DFT results

optB88-vdW//r2SCAN+rVV10 predicts that the reaction [C2H3O2]* + Hf(NEtMe)4 → NEtMe* + [C2H3O2]Hf(NEtMe)3* (Hf(NEtMe)4 = tetrakis(ethylmethylamido)hafnium) at a full inhibitor layer of acetic acid (bound by AcOH → C2H3O2* + ½ H2; 7.4 per nm²) on W (110), bare (supercell area of 1.48 nm²) (remark: not checked against measurements; a surface atom is drawn up, over an unknown barrier; from a constrained structure, not a true saddle) has an apparent barrier (transition state vs. separated reactants) of 7.21 eV and an activation energy Ea referenced to the adsorbed state of 8.11 eV.

r2SCAN on r2SCAN+rVV10 geometries predicts that the reaction P-O + H2O → P-OH + H-O of one molecule with one P-O bond in BPSG (Si28B6P4O75 model, Si:B:P = 14:3:2) (at a single typical bond 1.57 Å long, where the attacked phosphorus has 4 P–O bonds and the leaving oxygen has 1 O–P and 1 O–Si bonds 127° apart) (remark: barely checked against measurements; the glass is a bond-switching model; other bonds change too; probably about 0.2 eV too low, to judge by coupled cluster on molecules; the highest of 3 saddles; the H passes by way of another atom; a higher saddle may lie on the way) has a relative TS energy ΔETS (w.r.t. the gas-phase reactant and guest-free glass) of 1.44 eV.

r2SCAN+rVV10 gives the reaction N-H* + HfCl4 → N-HfCl3* + HCl at a full inhibitor layer of benzoic acid (bound by PhCOOH + NH2* → C7H5O2* + NH3; 4.3 per nm²), less one molecule per cell, on a-Si3N4 surface bearing 4.3 NH2 groups and 4.3 NH groups per nm² (supercell area of 1.16 nm²) (remark: not checked against measurements; its edge-sharing tetrahedra may be unusually reactive; one patch of a glass that a learned potential made; the slab has a lower form) an apparent barrier (transition state vs. separated reactants) of 1.06 eV, an activation energy Ea referenced to the adsorbed state of 1.66 eV, a TS energy on the inhibited surface relative to that on the uninhibited surface, each at its best site of 2.34 eV, a ΔE_rxn (separated reactants → adsorbed products) of 0.91 eV and an overall reaction energy, separated reactants to separated products of 0.51 eV.

HSE06-D3(BJ)//r2SCAN+rVV10 predicts that the reaction Ru(tmm)(CO)3 → Ru(tmm)(CO)2* + CO (Ru(tmm)(CO)3 = tricarbonyl(trimethylenemethane)ruthenium) at a full inhibitor layer of (3-aminopropyl)triethoxysilane (bound by APTES + H* → SiC7H18NO2* + C2H6O; 1.4 per nm²) on amorphous SiO2 with 4.1 OH per nm² (1.45 nm² cell) (remark: not checked against measurements; from a constrained structure, not a true saddle; one patch of a glass that a learned potential made; the slab has a lower form) has an apparent barrier (transition state vs. separated reactants) of 1.66 eV, an activation energy Ea referenced to the adsorbed state of 2.30 eV and a TS energy on the inhibited surface relative to that on the uninhibited surface, each at its best site of 0.72 eV.

r2SCAN+rVV10 predicts that the reaction [C2H2N3]H* + Hf(NMe2)4 → [C2H2N3]Hf(NMe2)3* + HNMe2 (Hf(NMe2)4 = tetrakis(dimethylamido)hafnium) at a full inhibitor layer of 1,2,4-triazole (bound by triazole → C2H3N3*; 3.8 per nm²) on Ru (0001), bare (supercell area of 1.57 nm²) (remark: not checked against measurements) has an apparent barrier (transition state vs. separated reactants) of 0.03 eV, an activation energy Ea referenced to the adsorbed state of 0.97 eV, a ΔE_rxn (separated reactants → adsorbed products) of -0.25 eV and an overall reaction energy, separated reactants to separated products of -0.51 eV.

optB88-vdW//r2SCAN+rVV10 gives the reaction MoOF4 → MoOF3* + F* at a full inhibitor layer of acetylacetone (enol) (bound by Hacac → C5H7O2* + ½ H2; 3.4 per nm²), less one molecule per cell, on bare (100) face of TiN (supercell area of 1.78 nm²) (remark: not checked against measurements; its electronic state is in doubt) an apparent barrier (transition state vs. separated reactants) of -3.07 eV, a TS energy on the inhibited surface relative to that on the uninhibited surface, each at its best site of 0.47 eV and a ΔE_rxn (separated reactants → adsorbed products) of -4.94 eV.

r2SCAN on r2SCAN+rVV10 geometries predicts that the reaction Si-Si + H2O → Si-OH + H-Si of one molecule with one Si-Si bond in non-crystalline SiC hydrogenated to 42 at.% H (cell formula Si40C44H60) (selected typical bond: 2.41 Å, target Si coordination: 3 C and 1 Si, leaving Si coordination: 3 C and 1 Si, angles to the bond at the leaving atom: 100°, 104°, 118°) (remark: barely checked against measurements; the glass is a bond-switching model; probably about 0.2 eV too low, to judge by coupled cluster on molecules; the highest of 2 saddles) has a relative TS energy ΔETS (w.r.t. the gas-phase reactant and guest-free glass) of 2.79 eV and a barrier to reaction from the molecule's energetically most favourable state beside the bond of 2.62 eV.

r2SCAN+rVV10 predicts that the reaction [C2H5O]* + Mo(cht)(CO)3 → [C2H5O]Mo(cht)(CO)2* + CO (Mo(cht)(CO)3 = tricarbonyl(cycloheptatriene)molybdenum) at a full inhibitor layer of ethanol (bound by EtOH → C2H5O* + ½ H2; 5.9 per nm²) on bare Mo(110) (1.54 nm² cell) (remark: not checked against measurements; from a constrained structure, not a true saddle; the constraint may raise the top) has an apparent barrier (transition state vs. separated reactants) of 1.59 eV and an activation energy Ea referenced to the adsorbed state of 2.16 eV.